Calculations on an O atom (bonded to 3 In; to 2 In and 1 Ga without the defect; 2.54 Å from the defect) at interstitial H (charge -1; as a hydroxyl; nearest metals Zn at 2.6 Å, Zn at 2.7 Å, Zn at 2.8 Å, In at 2.9 Å and In at 3.3 Å) in InGaZnO4 (amorphous, quench rate = 270 K/ps) with LAK on r2SCAN geometries (remark: such values missed their lab check; a learned potential made the glass; metals trap two of the electrons, and in HSE06 such forms are almost never as stable as charge +1; includes a lasting rearrangement of the glass) yield a ¹⁷O QCC (C_Q) of 4.68 MHz.